Calculated properties

Task: estimate the r²SCAN result for a Ga atom (bonded to 4 O; 3.88 Å from the defect) at an O vacancy holding one H (charge +1; as H on metal; the missing O was bonded to 2 In and 1 Zn; nearest metals In at 2.0 Å, In at 2.1 Å, Zn at 2.2 Å, Zn at 3.1 Å and Ga at 3.2 Å) in low-density amorphous InGaZnO<sub>4</sub> (5.24 g/cm³) (remark: not checked against measurements; a learned potential made the glass; without the cell's charged background, about 0.2 eV higher per unit of positive charge; with the core hole its sign may differ).
Answer: Ga 1s binding energy shift without final-state effects, relative to the Ga average in the defect-free film 0.22 eV and ΔE<sub>B</sub>(Ga 1s, initial state) with respect to the same site in the defect-free cell 0.21 eV